DFT results

compound; space group; system; functional; remark; result
Rh; Fm3̄m; uniaxial strain εzz, z ⊥ (110), εxx = εyy = εxy = 0; r2SCAN; "run without spin, though a magnetic state lies lower at the highest stress; past the first instability in r2SCAN"; "distance between the Rh-Rh neighbours that the load stretches most (at 30% tensile strain) 3.493 Å; distance between the Rh-Rh neighbours that the load stretches most (at 33% tensile strain) 3.574 Å; distance between the Rh-Rh neighbours that the load stretches most (at 36% tensile strain) 3.655 Å; distance between the Rh-Rh neighbours that the load stretches most (at 39% tensile strain) 3.735 Å; distance between the Rh-Rh neighbours that the load stretches most (at 42% tensile strain) 3.816 Å; distance between the Rh-Rh neighbours that the load stretches most (at 45% tensile strain) 3.896 Å"
Rh₂Si; Pnma; Co₂Si-type phase, cell edges b < a < c, stretched along [100] with zero transverse and shear stresses; r2SCAN; -; "distance between the Rh-Rh neighbours that the load stretches most (at 12.5% tensile strain) 3.271 Å; distance between the Rh-Rh neighbours that the load stretches most (at 15% tensile strain) 3.346 Å; distance between the Rh-Rh neighbours that the load stretches most (at 17.5% tensile strain) 3.416 Å; distance between the Rh-Rh neighbours that the load stretches most (at 18.8% tensile strain) 3.449 Å; distance between the Rh-Rh neighbours that the load stretches most (at 20% tensile strain) 3.482 Å; distance between the Rh-Rh neighbours that the load stretches most (at 22.5% tensile strain) 3.547 Å"